Calculated properties

| compound | case | method | remark | bulk stress σxx at the same strain (x along the 3.29 Å in-plane cell edge, tension positive) [GPa] | yy component of the bulk stress tensor at equal strain (x along the 3.29 Å cell vector, z along the film normal, positive for tension) [GPa] | magnitude of the in-plane shear stress along the 3.29 Å cell edge in the bulk crystal at the same strain [GPa] | surface stress along the 3.29 Å cell edge (tensile positive) [N/m] | surface stress in the in-plane direction orthogonal to the 3.29 Å edge of the surface cell (positive values tensile) [N/m] | absolute shear surface stress along the 3.29 Å lattice vector [N/m] |
|---|---|---|---|---|---|---|---|---|---|
| unsupported w-ZnO(101̄0) film (P6_3mc, 6 cation layers) | clean film held at +2% biaxial lattice strain | r²SCAN+rVV10 | not checked against measurements | 3.39 | 4.12 | 0.01 | -1.30 | -1.18 | 0.00 |